DFT results

In4AlP2As3 [R3m, rhombohedral], (11-20) surface plane, 6.4 Å film by r2SCAN => VBM depth below vacuum 5.37 eV